Calculated properties

PET-MAD-S 1.6 (machine-learned potential) run on Cs3RhF6 [R-3] finished: E_form = -2.62 eV per atom
N12 run on monoclinic CdSnS₂ [No. 12], (001) biaxial strain, ε = +2.4% finished: theoretical bandgap energy = 0.00 eV
HSE12s run on TiW2Ru [Immm] finished: volume = 15.1 A^3/atom
DFT-PBEsol run on monoclinic CsTlIn₂I₄ [No. 10], -0.5% [010] uniaxial strain finished: relative permittivity ε_r (electronic contribution, averaged over directions) = 5.620, n_∞ (orientational average) = 2.371
r2SCAN+D3(BJ) run on orthorhombic ScOBr [No. 74] finished: calculated density = 3.819 g/cc, mean NN distance = 2.253 Å, a = 3.984 Å, unit-cell parameter b = 5.440 Å, lattice constant c = 11.30 Å, avg. NN distance at the O site (3 neighbors) = 2.009 Å
SevenNet-0 (machine-learned potential) run on monoclinic ordered SrZr₀.₅Ti₀.₅O₃ [No. 6] (remark: without LO-TO splitting) finished: top zone-centre optical mode = 801 cm⁻¹
vdW-DF3-opt2 run on Pb3Si5 [I-42m] finished: E_form = 0.39 eV per atom
PBEsol+D3 run on rock-salt MgSe [Fm-3m], +2.4% uniaxial strain along [001] finished: volume = 20.6 A^3/atom
r2SCAN-L run on trigonal SnPtS₃Te [No. 156] finished: near-Fermi-level density of states (DOS, window half-width ≈ 0.2 eV) = 0.255 states/eV per atom
DFT-PBEsol run on trigonal ordered Ga₀.₅Al₀.₅P₀.₂₅Sb₀.₇₅ [No. 156] (remark: without LO-TO splitting) finished: top zone-centre optical mode = 409 cm⁻¹
DFT-HSE06 run on tetragonal Ca₂RhGaN [No. 123] finished: E_form = -0.51 eV per atom
MS0 run on rhombohedral La₂PbTiO₆ [No. 148] finished: volume = 15.0 A^3/atom
PET-OMat-S (machine-learned potential) run on tetragonal Zr₂PdSi₂ [No. 127] finished: K_0 = 142 GPa
rVV10 run on orthorhombic ordered W₀.₇₅Mo₀.₂₅SeTe [No. 25] finished: theoretical bandgap energy = 0.76 eV
rMS-RPBEl run on tetragonal YTiPO [No. 129], at the lattice parameters of YRuPO finished: near-Fermi-level density of states (DOS, window half-width ≈ 0.2 eV) = 0.398 states/eV per atom
HSEsol run on hexagonal ZrNiCuAl [No. 187] finished: theoretical bandgap energy = 0.00 eV
M08-SO run on triclinic SrCuAgPbSSe₃ [No. 1] finished: theoretical direct gap E_g,dir = 2.910 eV
DFT-HSE06 run on rhombohedral MoS₂ finished: theoretical bandgap energy = 1.47 eV
DFT-PBEsol run on ZrNiGe half-Heusler, +3% (001) biaxial strain, out-of-plane dimension fixed (remark: without LO-TO splitting) finished: top zone-centre optical mode = 232 cm⁻¹
r2SCANh run on cubic CaSnF₆ [No. 225], at a pressure of 4 GPa finished: theoretical direct gap E_g,dir = 8.073 eV
DFT-r2SCAN run on cubic YPd₂In [No. 225] finished: near-Fermi-level density of states (DOS, window half-width ≈ 0.2 eV) = 0.476 states/eV per atom, mean carrier speed at the Fermi energy = 7.237 10⁵ m/s, Drude ħω_p (rms average over x, y and z) = 5.880 eV, directionally averaged resistivity–mean free path product = 10.64 10⁻¹⁶ Ω m²
DFT (LDA) run on Ta3Ru [Pm-3n] finished: E_form = -0.24 eV per atom
r2SCAN+D3(BJ)-ATM run on orthorhombic ordered Sn₀.₅Si₀.₅O₂ [No. 30] finished: lowest ω_opt(Γ) (< 0 if imaginary) = 156.6 cm⁻¹, relative permittivity ε_r (electronic contribution, averaged over directions) = 3.805, n_∞ (orientational average) = 1.951
MACE-MPA-0 (machine-learned potential) run on rhombohedral InYTe₂ [No. 160] finished: E_form = -1.00 eV per atom